{"compound": "thermal Ir ALD on Ir(111) with [Ir(hfac)(CO)2] as precursor and SiH(CH3)3 as co-reactant", "system": "doses: 10 Pa for 2 s then 100 Pa for 10 s, with 5 s purges, hfac: hexafluoroacetylacetonate", "method": "a mean-field microkinetic model on rev-vdW-DF2 (worse than guessing on published processes)", "remark": "this model missed its lab check; the model has no sink for the precursor's carbon, so any that stays limits growth; no growth of Ir, with solid SiO2 favoured; that may be false, as this functional puts deposition too far uphill", "net GPC (Ir, 100 °C) [atoms/nm²]": 0.00, "net GPC (Ir, 200 °C) [atoms/nm²]": 0.00}
{"compound": "short-circuited Pt(001)/BaTiO3(001)/Pt(001) capacitor with a tetragonal P4mm film", "system": "17 cation planes thick, ending in BaO, fcc Pt strained to fit the film, abrupt single-domain model, with Sr in place of all the outermost cations at its top interface, at the top electrode", "method": "TASK on r2SCAN+rVV10 geometries", "remark": "the same calculation in r2SCAN+rVV10 missed its lab check; includes any change in the interface's bonding", "electron barrier change ΔΦn upon polarization switching (away from the electrode minus toward it) [eV]": 0.34}